Mg2SnGe2O8 in C2/m; hybrid DFT (HSE06) (remark: doubtful: the cell and its end members may not have kept one structure); ΔH_mix relative to Mg2Ge3O8 (C2/m) and Mg2Sn3O8 (C2/m): 23.95 meV/atom